Computed values

An oxygen substitutional on nitrogen (next to 1 Ge and 3 Si) in GeSi2N4 (Imma) (1 in 16) was studied in LDA (remark: doubtful: it includes the strain energy of another functional's geometry), where its energy of substitution equals -0.88 eV.
A bromine substitutional on sulfur in NbWS2Se2 (P-6m2) (1 in 8) was studied in rev-vdW-DF2, where its energy of substitution equals 1.28 eV.